Simulation summary

At the LAK on r2SCAN geometries level, diamond (Fd-3m) with Bi on 3.12% of the C sites (5.5×10²¹ cm⁻³) (periodic array of neutral dopants, at the undoped r2SCAN lattice, no spin-orbit coupling) (remark: not checked against measurements; its carriers are neither clearly free nor bound) shows a mean energy of the Bi p level in the valence band above the valence band edge of -1.54 eV, a bottom of the Bi p level in the valence band (above the valence band edge) of -1.88 eV, a top of the Bi p level in the valence band above the valence band edge of -1.16 eV, an occupation of the Bi p level in the valence band of 100 % and a share on Bi of the Bi p level in the valence band of 28 %.